DFT results

Formula, Space group, Case, Theory, Remark, Change in energy per interstitial if begun instead on the site that a learned potential chose [eV], ΔE per interstitial on starting from the DFT-chosen site rather than the original one [eV]
Ni2Al3, "P-3m1, no. 164", "random distribution of interstitial oxygen, 6.0 per 100 lattice sites, begun near sites of Ni, with those atoms pushed between the sites instead", LDA on PBEsol geometries, not fully relaxed, 0.90, 0.66